Calculated properties

crystal, system, method, result
initial complex formed between WBr5 and N2H4 in the gas phase before protolytic cleavage to W(NH2NH)Br4 and HBr, S = 1/2, ωB97X-D3(BJ), H–Br separation for the bond created by the reaction 2.62 Å; H-Br MBO (bond formed on reaction) 0.03
transition state for the gas-phase protolysis reaction SiBr4 + HN(CH3)2 → SiBr3N(CH3)2 + HBr, reaction path with 2S+1 = 1, ωB97X-D3(BJ), length of the forming H–Br bond 1.97 Å; Mayer bond order of the forming H-Br bond 0.37
"product complex (PC) for TiHBr3 + H2 → TiH2Br2 + HBr (protolysis, gas phase)", spin singlet, ωB97X-D3(BJ), H–Br separation for the bond created by the reaction 1.42 Å; H-Br MBO (bond formed on reaction) 0.96